formula  space group  case  expt.  method  electron effective mass [mₑ]
tetragonal copper mercury iodide  -  -  -  GGA-PBEsol  0.16
Ge4SSe3  Pm  +1% biaxial strain in the (001) plane  -  rev-vdW-DF2  0.25
bixbyite indium(III) oxide  Ia-3, #206  -2% biaxial strain in the (001) plane  unstrained In2O3 (cubic, Ia-3): electron mass 0.3 m_e  GGA-PBEsol  0.17
Cs5RbBr6  P2/m  on the lattice of Cs5RbI6  -  GGA-PBE  0.37